First-principles data

Within rigid-ion Morse (force field), ordered Ba0.5Sr0.5TiO3 (R3m) (remark: doubtful: the cell and its end members may not have kept one structure) is found to have a mixing enthalpy with respect to R3m BaTiO3 and R3m SrTiO3 of 5.881 meV/atom.